2H-AlN, nickel dopant on an aluminum site, charge -2, spin 1/2, about Cs symmetry, nucleus: N with 3 Al at 1.82 Å and 1 Ni at 2.06 Å, 2.06 Å from the atom with the most spin; HSE06; p-orbital spin population in the atom's PAW sphere: 0.003 electrons
Ag in Fm-3m, Nb on Ag's site next to a vacancy of Ag, in the lowest form on its migration path; PBEsol (remark: a rival form or path lies close; this method missed its lab check); lowest eigenvalue of the elastic dipole tensor (positive for lattice expansion): -3.1 eV; P_2, elastic dipole tensor eigenvalue with P_1 ≤ P_2 ≤ P_3 (positive for expansion): -3.1 eV; largest principal value of the elastic dipole tensor (positive for lattice expansion): -2.9 eV
m-HfO2, pair made of a strontium dopant on a hafnium site and a niobium dopant on a hafnium site, charge -2, spin 1/2, about C1 symmetry, nucleus: O with 1 Nb at 2.04 Å and 2 Hf at 2.06 to 2.12 Å, 2.04 Å from the atom with the most spin; r2SCAN on HSE06 geometries; Voronoi spin population of the atom: 0.035 electrons
α-cristobalite SiO2(101) with 4.9 single silanols per nm², band of the O-H stretch of OH bonded to Hf (the highest in wavenumber of 3 such; one mode per cell) at the reacting site after the step O-HfCl(OH)2* + H2O → O-Hf(OH)3* + HCl (earlier: HfCl4 binds at O-H and loses Cl as HCl, then H2O replaces the grafted group's Cl with OH, releasing HCl (twice)), 1.6 nm² cell; PBEsol (remark: the product may have lower forms); average length of the bonds undergoing the stretching vibration: 0.964 angstrom
cubic AsGa, palladium dopant on a gallium site, charge 0, spin 3/2, about Td symmetry, nucleus: Ga with 4 As at 2.45 to 2.46 Å, 3.99 Å from the atom with the most spin, mean of 12 alike; PBEsol on HSE06 geometries (remark: the ground state is unsure; the isotropic part lacks core polarization); gallium-69 contact hyperfine constant: 14.6 MHz; Ga-69 dipolar hyperfine constant A_dip (A∥ = A_iso + 2A_dip): 1.87 MHz
ferroelectric o-phase (Pca21) Hf0.5Zr0.5O2 (001) layer between two grounded Ti-terminated TiN (111) contacts, 8 cation planes thick, ordered alloy, rock-salt TiN strained to fit the film, abrupt single-domain model, polarization counted from cubic fluorite, with 1/2 O added for each outermost cation at its top interface; PBEsol on r2SCAN+rVV10 geometries (remark: not checked against measurements; electrons in the film probably pin an interface's barrier; such voltages were far off in lab checks, mostly with the wrong sign); built-in bias V_bi (TE minus BE electron barrier, D = 0): 0.02 V
H/Ge(001)-(2×1), H-covered everywhere but the reaction site, reaction SiH2CH3* + H* → SiH2* + CH4(g) (elimination from an adsorbed fragment; the group's CH3 leaves with the other site's H) at neighbouring atoms of two dimers in one row (Ge-SiH2CH3 and Ge-H), 2.56 nm² supercell; RPBE//r2SCAN+rVV10 (remark: not checked against measurements); reaction energy to infinitely separated products (best site among those sampled): 0.44 eV
thermal ALD of CuAl2 on Al/Cu-terminated θ-CuAl2(101) from [CuCl]3, then AlI3, then H2, doses: 10 Pa for 2 s then 100 Pa for 10 s then 100 Pa for 10 s, with 5 s purges; a mean-field microkinetic model on RPBE//rev-vdW-DF2 (worse than guessing on published processes) (remark: this model missed its lab check; growth may be false or begin too cold, as the functionals may put it too far downhill; growth from the precursor alone may be false; saturation is unsure, as dense layers rebuild the surface; etching; the cycles swing, perhaps falsely, and their mean is taken; etching may be this functional's error); net Al growth per cycle at 400 °C: -3.0 atoms/nm²; net Cu growth per cycle at 400 °C: -0.30 atoms/nm²
H-terminated Si(111) (one H per surface Si atom), etch step (*Si)2SiI2 → the surface without it + SiI2(g) (SiI2 leaving; once the site has reacted with 1 HI), cell area 1.15 nm²; transition-state theory on r2SCAN+rVV10 (remark: this method missed its lab check on barriers; the products lie above the transition state; the saddle may be that of another motion); log10 of the barrier-crossing rate constant in s⁻¹ at 25 °C: -26.3; log10 of the barrier-crossing rate constant in s⁻¹ at 250 °C: -9.0; log10 of the barrier-crossing rate constant in s⁻¹ at 600 °C: 0.2
non-crystalline In–Ga–Zn oxide with [In]:[Ga]:[Zn] = 3:1:1, O atom (bonded to 2 In, 1 Ga and 1 Zn; 3.00 Å from the defect) at interstitial H (charge +1; as a hydroxyl; nearest metals In at 2.6 Å, Ga at 2.7 Å, In at 2.7 Å, In at 2.9 Å and In at 3.0 Å); r²SCAN (remark: not checked against measurements; a learned potential made the glass; without the cell's charged background, about 0.2 eV higher per unit of positive charge; with the core hole its sign may differ); O 1s binding energy shift without final-state effects, relative to the O average in the defect-free film: 0.62 eV; O 1s binding energy shift in the initial-state approximation, relative to the same atom without the defect: 0.11 eV
non-crystalline In–Ga–Zn oxide with [In]:[Ga]:[Zn] = 2:1:1, In atom (bonded to 6 O; 3.75 Å from the defect) at an O vacancy with one H 3.4 Å away (charge -1; as H on metal; the missing O was bonded to 3 In and 1 Zn; the metals nearest to the vacant site are Ga at 1.6 Å, In at 1.7 Å, In at 2.4 Å, Zn at 3.0 Å and In at 3.6 Å); r²SCAN (remark: such values missed their lab check, which had only other elements; a learned potential made the glass; metals trap two of the electrons, and in HSE06 such forms are almost never as stable as charge +1; the sign means little, as η is near 1); indium-115 quadrupolar coupling C_Q: 141 MHz; quadrupole asymmetry parameter η: 0.93
OsSi in Pm-3m, free-standing 1.91 nm thick (100) film, 13 atomic layers, both faces Si-terminated; r²SCAN (remark: this method missed its lab check on elements' work functions; magnetic here, unlike the bulk, perhaps spuriously); work function: 5.26 eV